{"compound": "F-doped silicon oxide (SiOF) with 7 at.% F (amorphous Si36F8O68 model)", "system": "one Ne atom, most stable site in a single supercell, center 3.03 Å from the nearest unperturbed host atom, shortest guest–host distance d(Ne–F) = 3.03 Å", "method": "rev-vdW-DF2 on r2SCAN+rVV10 geometries", "remark": "not checked against measurements; the glass is a bond-switching model", "solution energy (from the free gas, negative if bound) [eV]": -0.10}
{"compound": "gaseous As(tBu)", "system": "name: (tert-butyl)arsenic", "method": "ωB97X-D3(BJ)", "As-C distance (center to ligand) [Å]": 1.981}
{"compound": "gas-phase reaction ZrCl3(NEt2) → ZrCl3 + NEt2", "method": "a collision-limit estimate on PBE0-D3(BJ)", "remark": "not checked against measurements", "log10 of an upper bound on the high-pressure rate constant in s⁻¹ (200 °C)": -21.1, "log10 of an upper bound on the high-pressure rate constant in s⁻¹ (300 °C)": -14.1, "log10 of an upper bound on the high-pressure rate constant in s⁻¹ (400 °C)": -9.2}
{"compound": "5-layer WS2 with AbA BaB AcA CbC BcB stacking", "system": "anion positions in capital letters, lowest atomic plane first", "method": "DFT (LDA)", "remark": "not checked against measurements; the LDA lacks long-range dispersion", "interlayer binding energy (per interface) [meV/Å²]": 12.39}
{"compound": "O at the Σ9 (221)[1-10] symmetric tilt grain boundary in fcc Ir", "system": "one solute atom per 0.89 nm²", "method": "DFT (r2SCAN)", "remark": "only its sign was checked against measurements", "Rice-Wang change in the work of separation per solute atom (negative if embrittling) (solute left where the cleavage finds it) [eV]": -2.72, "change in the work of separation per area (solute left where the cleavage finds it) [J/m²]": -0.49}
{"compound": "amorphous HfF4", "system": "reaction Hf* + F* + Si(CH3)3(OCH3)(g) → Hf(OCH3)* + SiF(CH3)3(g) at a top Hf atom (originally bonded to 6 F), 1.39 nm² surface cell", "method": "ωB97M-V//r2SCAN+rVV10", "remark": "not checked against measurements; one site of one small amorphous model", "reaction energy of the ligand's uptake [eV]": -0.51}
{"compound": "bixbyite In2O3", "space_group": "Ia-3", "system": "interstitial F, charge 0, spin 1/2, about C1 symmetry, nucleus: In with 6 O at 2.11 to 2.24 Å, 4.64 Å from the atom with the most spin", "method": "PBEsol on HSE06 geometries", "quadrupole coupling eQVzz/h of ¹¹⁵In [MHz]": 106, "net spin on the atom (in its Voronoi cell) [electrons]": 0.002}
{"compound": "diffusion of the Sc self-interstitial along the Σ5 (310)[001] symmetric tilt grain boundary in L12 Al3Sc", "method": "DFT (PBEsol)", "remark": "not checked against measurements; the defect's lowest form includes an antisite, and might come apart; a path might leave an antisite behind", "migration barrier (along [001]) [eV]": 1.79, "migration barrier (along [1-30]) [eV]": 3.11, "migration barrier in the easiest direction minus the bulk's [eV]": 0.98, "migration barrier in the easiest direction minus the bulk's, plus the segregation energy [eV]": -2.49}
{"compound": "Pca2_1 Hf0.5Zr0.5O2:(La,Ga) with 3.12% La and 3.12% Ga on the cation sublattice and 1.56% charge-compensating V_O on the O sublattice", "system": "no applied stress, one SQS realization with cell contents Hf15Zr15LaGaO63", "method": "r2SCAN+rVV10", "effective coordination number of Ga": 4.8, "mean bond length of Ga [Å]": 1.969, "effective coordination number of O": 3.3, "mean bond length of O [Å]": 2.132}
{"compound": "amorphous InGaZnO_x (In/Ga/Zn molar ratio 3/1/1)", "system": "14 Ga atoms, defect-free, melt-quenched sample 3", "method": "DFT (r2SCAN)", "remark": "not checked against measurements; a learned potential made the glass", "standard deviation over atoms of the initial-state Ga 1s shift [eV]": 0.14, "lowest initial-state Ga 1s binding-energy shift (relative to their mean) [eV]": -0.20, "highest initial-state Ga 1s binding-energy shift (relative to their mean) [eV]": 0.32}
{"compound": "B-doped layered hexagonal GaN (16.7% of cation sites, layers held flat)", "system": "film constrained in plane to the (0001) net of the wurtzite phase, equibiaxial strain -2%, alloy modeled by one Ga40B8N48 SQS", "method": "r2SCAN+rVV10", "remark": "not checked against measurements", "energy relative to the wurtzite film [meV per formula unit]": 456.7}
{"compound": "(31-40)-oriented 180° domain wall in BN with the wurtzite structure", "system": "stepped IDB* (a kink each 3½ cells), propagating through movement of those kinks, under +2% c-plane biaxial strain", "method": "r2SCAN+rVV10", "remark": "this method missed its lab check", "expansion across the wall [pm]": 3}
{"compound": "the gas-phase reaction Hf(CH3)2Cp2 → Hf(CH2)Cp2 + CH4", "method": "rev-vdW-DF2//PBE0-D3(BJ)", "remark": "the same calculation in ωB97M-V missed its lab check on main-group barriers; the saddle lies below the separated products", "activation enthalpy at 298 K (one step) [kJ/mol]": 150.4}
{"compound": "Zr2Ni3Si4", "space_group": "Cmce", "system": "r2SCAN structure, axes a < c < b", "method": "r2SCAN with spin–orbit coupling + Boltzmann transport with a constant mean free path", "remark": "not checked against measurements", "transverse orbital magnetoresistance Δρ/ρ (averaged over three axes, with field times mean free path at 100 T nm) [%]": 1.9, "transverse orbital magnetoresistance Δρ/ρ (averaged over three axes, with field times mean free path at 1000 T nm) [%]": 53, "longitudinal orbital magnetoresistance Δρ/ρ (averaged over three axes, with field times mean free path at 100 T nm) [%]": 0.72, "longitudinal orbital magnetoresistance Δρ/ρ (averaged over three axes, with field times mean free path at 1000 T nm) [%]": 17}
{"compound": "a-SiO2 slab with 4.1 surface OH per nm²", "system": "reaction [CHO2]* + Ru(EtCp)2 → EtCp* + [CHO2]Ru(EtCp) (Ru(EtCp)2 = bis(ethylcyclopentadienyl)ruthenium) at a full inhibitor layer of HCOOH (bound by HCOOH + OH* → CHO2* + H2O; 4.1 per nm²), less one molecule per cell,, supercell area 1.45 nm², p_gas = 10 Pa", "method": "transition-state theory on ωB97M-V//r2SCAN+rVV10", "remark": "not checked against measurements; from a constrained structure, not a true saddle; one patch of a glass that a learned potential made; the constraint may raise the top; the separated products may be too high; the slab has a lower form; with estimated vibrations", "log10 of the net rate per site in s⁻¹, ignoring competing reactions (150 °C)": -38.3, "log10 of the net rate per site in s⁻¹, ignoring competing reactions (250 °C)": -31.6, "log10 of the net rate per site in s⁻¹, ignoring competing reactions (350 °C)": -27.1}
{"compound": "a shorted capacitor of tetragonal (P4mm) BaTiO3 (001) between RuO2-ended SrRuO3(001) electrodes", "system": "13 cation planes thick, ending in BaO, cubic perovskite SrRuO3 strained to fit the film, abrupt single-domain model", "method": "PBEsol on r2SCAN+rVV10 geometries", "remark": "not checked against measurements; sensitive to spin; a band edge may be pinned at the Fermi level", "out-of-plane electric field in the film (negative if it opposes the polarization) [MV/cm]": -2.0}
{"compound": "surface reaction TaI5* + AlH2* ⟶ TaI4* + AlH2I* on the Al-terminated Al3Ta(110) slab", "method": "RPBE//rev-vdW-DF2", "remark": "a lower minimum lies just before the saddle; further bonds break past the saddle", "activation barrier from the separately adsorbed reactants [eV]": 0.18}
{"compound": "anatase (titania)", "system": "vanadium incorporated on the Ti sublattice, lowest-energy configuration for each charge state", "method": "hybrid DFT (HSE06)", "remark": "the supercell may bias an open shell's anisotropy; not checked against measurements", "slope of the formation energy with tensile biaxial strain in the (001) plane (charge 0) [meV/%]": 6, "slope of the formation energy with tensile strain under uniaxial stress along [100] (charge 0, minimum over orientations) [meV/%]": -18, "slope of the formation energy with tensile strain under uniaxial stress along [100] (charge 0, maximum over orientations) [meV/%]": 23}
{"compound": "amorphous indium zinc oxide with an atomic In:Zn ratio of 1:3", "system": "Zn atom (bonded to 4 O at 1.91 to 2.01 Å), defect-free, melt-quenched sample 3", "method": "HSE06 on r2SCAN geometries", "remark": "such values missed their lab check; a learned potential made the glass", "quadrupole coupling C_Q of ⁶⁷Zn [MHz]": 22.3}
{"compound": "hydroxylated monoclinic HfO2(-111), with 2.3 terminal OH and 2.3 bridging OH per nm²", "system": "surface Hf atom (bonded to 6 O, and to Br of the adsorbate; 2.0 Å below the adsorbate-free surface's top heavy atom) beside reacted HBr (split into Br (on Hf) and H (on O)), coverage 0.76 per nm²", "method": "r2SCAN ΔSCF on r2SCAN+rVV10 geometries", "remark": "its lab check passed, but had no case like this; its calibration, in a metal, may not carry over; other products may be lower; less sure for a transition metal in a compound", "core-level Hf 4f7/2 binding energy (from the vacuum level of the adsorbate-free surface, calibrated to one measured line) [eV]": 21.48}
{"compound": "gaseous TiCl3(NHMe)⁺", "system": "doublet, cation of: trichloro(methylamido)titanium", "method": "ωB97X-D3(BJ)", "remark": "the ion is at best metastable", "zero-point energy [eV]": 1.553}
{"compound": "amorphous InGaZnO4", "system": "O atom (bonded to 1 In, 1 Ga and 1 Zn; 3.14 Å from the defect) at interstitial H (charge +1; as a hydroxyl; nearest metals Ga at 2.3 Å, In at 2.7 Å, In at 2.8 Å, Ga at 2.8 Å and In at 3.0 Å)", "method": "LAK on r2SCAN geometries", "remark": "such values missed their lab check; a learned potential made the glass", "quadrupole coupling C_Q of ¹⁷O [MHz]": 4.10}
{"compound": "the gas-phase dissociation nBuOH⁺ (rearranged) → CH3CH2CH2CH2O + H⁺", "system": "parent molecule: 1-butanol", "method": "ωB97M-V//ωB97X-D3(BJ)", "remark": "not checked against measurements", "dissociation energy at 0 K [eV]": 8.37}
{"compound": "gas-phase dissociative electron attachment e⁻ + Sc(OMe)3 → Sc(OMe)2 + OCH3⁻", "method": "ωB97M-V//ωB97X-D3(BJ)", "remark": "not checked against measurements", "thermochemical threshold energy at 0 K [eV]": 3.37}